According to HSE06 ΔSCF on r²SCAN geometries, an O atom (neighbours Zn at 1.90 Å (which has 4 O), Ga at 1.95 Å (5 O), Zn at 1.98 Å (4 O), In at 2.32 Å (6 O)) in low-density non-crystalline InGaZnO$_4$ (mass density 5.53 g/cm³) (pristine structure from quench run 1) (remark: not checked against measurements; a learned potential made the glass) has a core-electron binding energy shift ΔCEBE of O 1s from the O mean in the defect-free film of 0.38 eV.
According to r²SCAN ΔSCF, the $\mathrm{Ag_{Zr}}$ defect in monoclinic zirconium(IV) oxide (charge -1, atom: O with 3 Zr at 2.05 to 2.18 Å, 3.0 Å from the defect) (remark: such values missed their lab check) has an O 1s core-level shift relative to the same site in the perfect crystal of -0.90 eV, a ΔE$_B$(O 1s) relative to the perfect-crystal O site average of -0.67 eV, an initial-state component of the oxygen 1s XPS chemical shift, referenced to the same crystallographic site in the defect-free host of -0.83 eV and a screening contribution to the O 1s binding-energy shift with respect to the corresponding site in the pristine crystal of -0.07 eV.